DFT results

## a-InGaZnO4 obtained at a quenching rate of 3 K ps⁻¹, Ga atom (bonded to 4 O; 3.45 Å from the defect) at interstitial H (charge +1; as a hydroxyl; nearest metals Zn at 2.4 Å, Zn at 2.5 Å, In at 2.7 Å, Ga at 2.7 Å and Zn at 2.8 Å)
HSE06 on r2SCAN geometries results
remark: such values missed their lab check; a learned potential made the glass; includes a lasting rearrangement of the glass; the sign means little, as η is near 1
quadrupole coupling C_Q of ⁷¹Ga: 23.7 MHz

## (2×1) Si(100) with one chlorine atom chemisorbed on each atom of the surface dimers, etch step (*Si)2(*SiCl)SiCl + HF(g) → (*Si)2(*SiCl)SiF + HCl(g) (HF replacing Cl), 1.18 nm² cell
HSE06-D3(BJ)//r2SCAN+rVV10 results
remark: not checked against measurements
adsorption energy before reaction (negative if bound): -0.12 eV
reaction energy (from the separated reactants to the separated products): -0.02 eV
reaction energy (from the separated reactants to the adsorbed products, before desorption): -0.21 eV
desorption energy of the gaseous product: 0.19 eV

## gaseous ZrOF, name: fluorooxozirconium
ωB97M-V//ωB97X-D3(BJ) results
Zr 5s share of the orbital emptied by vertical ionization: 61 %
Zr 4d share of the orbital emptied by vertical ionization: 28 %
share of the orbital emptied by vertical ionization that lies outside the free atoms' occupied shells: 9 %
root-mean-square radius of the orbital emptied by vertical ionization: 1.9 Å

## isolated neutral Mg–Ag atom pair, lowest electronic state found, relative to the separate atoms
scalar-relativistic LDA results
remark: not checked against measurements
interaction energy (0.2 Å apart): 10210.4 eV
interaction energy (0.25 Å apart): 6263.7 eV
interaction energy (0.3 Å apart): 4113.9 eV
interaction energy (0.35 Å apart): 2862.5 eV
interaction energy (0.4 Å apart): 2050.4 eV
interaction energy (0.45 Å apart): 1476.9 eV

## surface reaction Ir(CH2CHCH2)(CO)3* + O* ⟶ Ir(CH2CCH2)(CO)3* + OH* on the Ir(211) slab
r2SCAN+rVV10//rev-vdW-DF2 results
remark: the same calculation in rev-vdW-DF2 missed its lab check; the barrier may be far too high, as the path may not begin at the reactant's lowest pose; probably too high; only an estimate, as no saddle converged
activation barrier from the separately adsorbed reactants: 0.79 eV

## ordered In0.75Al0.25As (P-43m, cubic), Y at the Al position, an ordered alloy
HSE results
only stable charge: 0.00 e

## aqueous-phase scission of the indium–antimony bond in In(OH)2(H2O)-SbH2 (a molecular model for InSb) by the OH⁻ ion, 3 further explicit waters, etchant at 1 mol/L, hydrolysis
LC-ωPBE-D3(BJ)/SMD//B3LYP-D4 results
remark: this method missed its lab check; includes the metal's uptake of water; the metal may hold too few waters
Gibbs energy of the reactant complex relative to the separated reactants (25 °C): -30.5 kJ/mol
Gibbs energy of the intermediate relative to the separated reactants (with the bond broken and no new group other than water on the metal, 25 °C): 61.2 kJ/mol
Gibbs energy of the second transition state relative to the separated reactants (H transfer, 25 °C): 90.3 kJ/mol
Gibbs energy of the product complex relative to the separated reactants (25 °C): 18.0 kJ/mol

## amorphous indium gallium oxide with an atomic In:Ga ratio of 2:1, O atom (neighbours Ga at 1.89 Å (which has 4 O), Ga at 1.93 Å (4 O), In at 2.17 Å (5 O), In at 2.56 Å (5 O); 1.69 Å from the defect) at an O vacancy (charge +2; the missing O was bonded to 3 In and 1 Ga; nearest metals In at 2.1 Å, Ga at 2.1 Å, In at 2.4 Å, In at 2.7 Å and Ga at 3.1 Å)
HSE06 on r2SCAN geometries results
remark: such values missed their lab check; a learned potential made the glass
quadrupole coupling C_Q of ¹⁷O: 3.49 MHz
field-gradient asymmetry η: 0.29

## reaction of Si(NH2)2(NHSiH3)2 with H2O in water to give NH3 and Si(OH)(NH2)(NHSiH3)2, undissociated molecules at 1 mol/L in pure water, no explicit solvent
LC-ωPBE-D3(BJ)/SMD//B3LYP-D4 results
remark: checked against only a few measurements
Gibbs energy of reaction at 25 °C: -47.0 kJ/mol

## Sr5Sn3 (I4/mcm, tetragonal), r2SCAN structure
LAK results
remark: the structure isn't fully relaxed; its Fermi surface is small, so slight doping could change this greatly
mean Fermi velocity: 2.18 ×10⁵ m/s

## single adatom of Ru on Mo(110) with one quarter of its top-layer sites taken by Ga
r2SCAN+rVV10 results
remark: the added element's arrangement is assumed
distance to the nearest Mo atom (at its lowest site): 2.37 Å
height above the clean surface's outermost atom (at its lowest site): 1.46 Å
Bader charge (at its lowest site): -0.60 e
magnitude of its Hirshfeld spin moment (at its lowest site): 0.00 μB

## NH_ads → H_ads + N_ads on NiAl(110), Al/Ni-terminated
harmonic transition-state theory on RPBE//rev-vdW-DF2 results
log10 of the forward rate constant in s⁻¹ (200 °C): -4.4
log10 of the forward rate constant in s⁻¹ (300 °C): -1.3
log10 of the forward rate constant in s⁻¹ (400 °C): 0.9
log10 of the backward rate constant in s⁻¹ (300 °C, per site at unit coverages): 2.4

## 4H-SiC (P63mc), B on Si's site, 4H polytype, charge -1, C3v symmetry, local vibrational mode: the 2nd highest of 3, 2-fold degenerate, in a phonon gap
r²SCAN results
remark: its lab check passed, but had no case like this
isotope shift of the harmonic wavenumber (¹⁰B in place of ¹¹B at the defect's B): 5.9 cm-1

## insertion SiH(CH3)3(g) + SiH2(g) → CH3SiH2SiH(CH3)CH3(g)
CCSD(T)//ωB97X-D3(BJ) results
reaction enthalpy at 298 K: -213.4 kJ/mol

## fluorinated monoclinic ZrO2(001), with 7.5 bridging F per nm², after adsorbing 7.5 HF per nm², removal of one surface atom as ZrF4(g), 1.07 nm² cell
HSE06//r2SCAN+rVV10 results
remark: not checked against measurements; a rebuilt layer, which a real surface needn't reach; an upper bound
removal energy (at the easiest site found, with any ligands taken from the surface): 2.90 eV

## disordered RuO2 layer on Ru(0001), with 3.8 OH per nm² (a model of ruthenium's native oxide), butylphosphonic acid adsorbed, 1.57 nm² cell
r2SCAN+rVV10 results
remark: a lower, reacted state exists; one patch of a glass that a learned potential made
shortest distance from the molecule's O to the surface's Ru: 2.06 Å
shortest distance from the molecule's H to the surface's O: 1.51 Å
elongation of the molecule's most stretched O-H bond on adsorption: 6 %
net Bader charge of the adsorbed molecule: 0.12 e

## Ru (P63/mmc), cleavage through a sheet of interstitial N in the (0001) plane, 3.95 N per nm² or 1 per 4 primitive cells of the plane, neutral cell, cut between atomic planes 2.13 Å apart
r2SCAN+rVV10 on r2SCAN geometries results
remark: not checked against measurements
change in the relaxed work of separation per N atom (its segregation energy from the crystal to the new surface, negative if it embrittles): -2.92 eV
relative change in the relaxed work of separation (from the pure crystal's): -28.3 %
relaxed work of separation (both faces together): 4.68 J/m²

## P63mc phase of ZnO incorporating 1.2×10²¹ Ge atoms per cm³ in place of 2.78% of its Zn atoms, periodic array of neutral dopants, at the undoped r2SCAN lattice, no spin-orbit coupling
r²SCAN results
remark: not checked against measurements
dopant scattering potential for electrons (rms matrix element times cell volume, between states 0.60 Å⁻¹ apart and 1.05 eV from the band edge): 110 eV Å³

## tetragonal (P42/nmc) HfO2 with Gd on 6.25% of the cation sites and compensating vacancies on 1.56% of the O sites, clamped to the polar phase's (001) plane at -3% biaxial strain, in its own lowest orientation, one quasi-random Hf30Gd2O63 cell
HSE06 on r2SCAN+rVV10 geometries results
remark: not checked against measurements; 4f levels left out
calculated band gap (counting any defect levels): 5.77 eV

## zincblende BN, Fe at the B position, charge +1, no free-carrier scattering, 1e20 defects/cm³, 300 K, relaxation-time approximation
HSE06 (partly with r2SCAN force constants) + T-matrix and Boltzmann transport results
remark: the same calculation in r2SCAN missed its lab check on dopants that give free carriers; the defect's scattering is probably a little low; from a small supercell, whose images affect the defect strongly
phonon frequency (below which 50% of the heat is carried): 10 THz
phonon mean free path (below which 50% of the heat is carried): 140 nm

## an isolated pair of neutral O and Cl atoms, lowest electronic state found, spin-unrestricted
scalar-relativistic r2SCAN results
expectation value of S² (0.1 Å apart): 0.75
expectation value of S² (0.125 Å apart): 0.75
expectation value of S² (0.15 Å apart): 0.75
expectation value of S² (0.2 Å apart): 0.75
expectation value of S² (0.25 Å apart): 0.75
expectation value of S² (0.3 Å apart): 0.75

## gas-phase dissociative electron attachment e⁻ + Mo(O)MeCl → MoMeCl⁻ + O
r2SCAN-D4//ωB97X-D3(BJ) results
remark: not checked against measurements
thermochemical threshold energy at 0 K: 5.31 eV

## Hf-alloyed CaTiO3 perovskite with 4 Hf on the Ti sublattice per 8 formula units, one quasi-random cell, stress-free
r2SCAN+rVV10 results
remark: not checked against measurements
energy relative to 0.5 perovskite CaTiO3 + 0.5 perovskite CaHfO3: 77.7 meV per formula unit

## α-cristobalite SiO2(101) surface with a single-silanol density of 4.9 nm⁻², reaction O-Mo(NMe2)3* + H2O → O-Mo(NMe2)2(OH)* + HNMe2 (co-reactant's ligand exchange; following O-H* + Mo(NMe2)4 → O-Mo(NMe2)3* + HNMe2; the grafted Mo is bonded to one O of the surface), 1.63 nm² cell
RPBE//r2SCAN+rVV10 results
remark: r2SCAN+rVV10 missed its lab check on barriers; a lower path may exist
activation barrier (from the adsorbed state): 0.55 eV
transition-state energy (relative to the separated reactants): 0.34 eV

## interstitial H2 molecule in amorphous In-Ga-Zn oxide (In:Ga:Zn = 2:3:1), mean over sites beside voids
DD-PBE0 + transition-state theory with r2SCAN prefactors results
remark: a learned potential made the glass; not checked against measurements
log10 of the lowest-barrier hop's rate per second (charge 0, H2 moves to another place, at 100 °C): -1.3
log10 of the lowest-barrier hop's rate per second (charge 0, H2 moves to another place, at 250 °C): 2.7
log10 of the lowest-barrier hop's rate per second (charge 0, H2 moves to another place, at 400 °C): 4.9

## the fourth transition state in the aqueous cleavage of the Si-O bond of Si(NH2)3-OSiH3 (a cluster model of silicon oxynitride) by HF with H3O⁺, 3 further explicit waters, etchant at 1 mol/L, its parts already together, associative path; at this point: H transfer
ωB97M-V/SMD//B3LYP-D4 results
Si-O Wiberg bond order (bond to the leaving group): 0.59
intrinsic atomic orbital charge on the central Si: 1.80 e
intrinsic atomic orbital charge on the leaving O: -1.04 e

## the aqueous cleavage of the Ta-O bond of TaO(OH)2-OTaO(OH)2 (a cluster model of Ta2O5) by water (helped by NH3), 3 further explicit waters, etchant at 1 mol/L, hydrolysis
ωB97M-V/SMD//B3LYP-D4 results
remark: this method missed its lab check; includes the metal's uptake of water; the metal may hold too few waters; forms with a further bridge, which can be much lower, were left out
Gibbs energy of the reactant complex relative to the separated reactants (25 °C): -92.1 kJ/mol
Gibbs energy of the product complex relative to the separated reactants (25 °C): -27.6 kJ/mol

## cleavage of the Si-N bond in Si(NHSiH3)2F-NHSiH3 (Si3N4 cluster model) by aqueous F⁻ in the presence of NH4⁺, 3 further explicit waters, etchant at 1 mol/L, its parts already together, associative path
LC-ωPBE-D3(BJ)/SMD//B3LYP-D4 results
remark: this method missed its lab check
Gibbs energy of the reactant complex relative to the separated reactants (25 °C): 26.2 kJ/mol
Gibbs energy of the first transition state relative to the separated reactants (Si-F forms, 25 °C): 49.3 kJ/mol
Gibbs energy of the first intermediate relative to the separated reactants (adduct, 25 °C): 13.7 kJ/mol
Gibbs energy of the second transition state relative to the separated reactants (H transfer, 25 °C): 29.0 kJ/mol
Gibbs energy of the second intermediate relative to the separated reactants (adduct, 25 °C): 26.8 kJ/mol
Gibbs energy of the third transition state relative to the separated reactants (Si-N breaks, 25 °C): 49.6 kJ/mol

## β-WB (Cmcm)
r2SCAN + spin-orbit coupling + Boltzmann transport results
remark: the same calculation in r2SCAN missed its lab check
phonon-limited resistivity at 295 K (along a): 18.6 μΩ cm
phonon-limited resistivity at 295 K (along b): 13.5 μΩ cm
phonon-limited resistivity at 295 K (along c): 12.3 μΩ cm
phonon-limited resistivity at 295 K (averaged over directions): 14.3 μΩ cm

## [Sn(NH3)4]2+ cation in aqueous media, seesaw, singlet
ωB97M-V/SMD//B3LYP-D4 with 12 explicit outer waters results
total intrinsic atomic orbital charge on the outer waters: 0.21 e

## gas-phase electron-impact dissociative ionization OsOF2 + e⁻ → F⁺ + OsOF + 2e⁻
PBE0-D3(BJ)//ωB97X-D3(BJ) results
remark: not checked against measurements
thermochemical threshold energy at 0 K: 22.20 eV

## bare amorphous HfO2, reaction Hf* + NbCl5(g) → [1 Nb in Hf's place, with 1 Cl adsorbed]* + HfCl4(g) at a top Hf atom (originally bonded to 5 O), 1.19 nm² cell
HSE06-D3(BJ)//r2SCAN+rVV10 results
remark: not checked against measurements; one patch of a glass that a learned potential made
reaction energy of the conversion: -1.51 eV